{"compound": "Mo2Co3Al", "space_group": "Cmmm, no. 65", "system": "external pressure of 2 GPa", "method": "DFT (PBEsol)", "cell volume per atom [A^3/atom]": 12.1}
{"compound": "La4CoBiSb", "space_group": "Amm2, no. 38", "system": "+3% [100] uniaxial strain", "method": "DFT (PBEsol)", "cell volume per atom [A^3/atom]": 29.3}
{"compound": "HoLa2O4Cl", "space_group": "P4/mmm, no. 123", "method": "DFT (PBEsol)", "total magnetic moment per atom [μB per atom]": 0.50}
{"compound": "WRu4", "space_group": "I4/m", "method": "SevenNet-l3i5 (machine-learned potential)", "Voigt–Reuss–Hill shear modulus [GPa]": 85.54, "VRH-averaged elastic modulus E [GPa]": 233.9, "stiffness matrix element C11 [GPa]": 384.0, "stiffness matrix element C12 [GPa]": 233.8, "stiffness matrix element C13 [GPa]": 263.1, "stiffness matrix element C33 [GPa]": 351.4}
{"compound": "GeSc2S2Te2", "space_group": "Imm2, no. 44", "method": "r2SCAN meta-GGA", "cell volume per atom [A^3/atom]": 25.2}
{"compound": "Mn14RuCo", "space_group": "P4/mmm", "method": "MACE-MPA-0 (machine-learned potential)", "Voigt–Reuss–Hill shear modulus [GPa]": 69.50, "VRH-averaged elastic modulus E [GPa]": 177.2, "stiffness matrix element C11 [GPa]": 259.4, "stiffness matrix element C12 [GPa]": 24.79, "stiffness matrix element C13 [GPa]": 111.1, "stiffness matrix element C33 [GPa]": 169.8}
{"compound": "PbO", "space_group": "P63mc, no. 186", "measured": "PbO (phase not stated): density 9.6 g/cm³", "method": "r2SCAN+rVV10", "calculated density [g/cm^3]": 9.610, "average nearest-neighbor distance ⟨dNN⟩ [angstrom]": 2.318, "unit cell dimension a [angstrom]": 3.820, "cell length c [angstrom]": 12.21, "mean O-site bond distance (CN = 3) [angstrom]": 2.318}
{"compound": "Na3Sr3Sb2Bi", "space_group": "P-62m, no. 189", "method": "revM06", "cell volume per atom [A^3/atom]": 31.8}
{"compound": "Er2Pt2In", "space_group": "P4/mbm, no. 127", "method": "SevenNet-0 (machine-learned potential)", "formation enthalpy [eV per atom]": -1.14}
{"compound": "Mg3TiRh4", "space_group": "P4/mmm, no. 123", "method": "DFT-LDA", "theoretical energy gap [eV]": 0.00}
{"compound": "CuInNiSn2", "space_group": "P3m1, no. 156", "method": "MACE-MPA-0 (machine-learned potential)", "stiffness matrix element C44 [GPa]": 5.87, "Hill-averaged Poisson ratio": 0.464, "speed of sound (longitudinal, polycrystalline) [km s⁻¹]": 3.064, "transverse acoustic velocity vT in polycrystalline form [km s⁻¹]": 0.795, "θD from the mean sound velocity [K]": 99.78}
{"compound": "Sc4AgNi2Cd", "space_group": "R-3m, no. 166", "method": "r2SCAN+rVV10", "cell volume per atom [A^3/atom]": 18.0}